First-principles data

- PaCuCsTe$_4$ [P2$_1$/m]: r2SCAN+rVV10 mean Bader basin volume (Cs) 37.4 Å³, mean Bader basin volume (Cu) 15.2 Å³, mean Bader basin volume (Pa) 21.9 Å³, mean Bader basin volume (Te) 39.0 Å³
- K2Pt(H2O2)(CN)4 [C2/c]: DFT (r2SCAN) elastic constant (C46) -1.2 GPa
- Rh$_6$RuNi$_5$ [Cmmm]: DFT (r2SCAN) field gradient Vzz (Ru) -0.61 ×10²¹ V/m², field gradient's asymmetry (Ru) 0.78, quadrupole coupling size (Ru) 6.82 MHz, highest NQR line (Ru) 1.87 MHz
- C$_{14}$H$_{24}$N$_6$Rb$_2$ [P$\bar{1}$]: r2SCAN+rVV10 elastic constant (C44) 5.0 GPa, elastic constant (C55) 7.1 GPa, elastic constant (C66) 8.7 GPa, elastic constant (C14) -0.1 GPa, elastic constant (C15) -1.1 GPa, elastic constant (C16) -1.3 GPa
- InTeSe$_3$ [P2$_1$/m]: r2SCAN+rVV10 sunlight absorbed by an opaque piece 55 %, daylight through a 10 nm film 23 %, width of hyperbolic range 0.09 eV, mean interband ε2 from 800 to 2500 nm 6.7
- La4AuGaO [Cmcm]: DFT (r2SCAN) mean Bader charge (La) 1.35 e, mean Bader charge (Au) -2.06 e, mean Bader charge (Ga) -1.89 e, mean Bader charge (O) -1.45 e
- Sr$_2$Sb$_3$ [P2$_1$/c]: r2SCAN+rVV10 nearest neighbours (Sb–Sb) 2.89 Å, nearest neighbours (Sr–Sb) 3.33 Å
- PbLuCuSe3 [Cmcm]: r2SCAN shifted to the HSE06 gap + SOC refractive index at long wavelengths 3.21, electronic permittivity 10.3, refractive index at 589 nm 4.16, birefringence at long wavelengths 0.179, birefringence at 589 nm 0.173, onset of direct absorption at 1 per μm 1.89 eV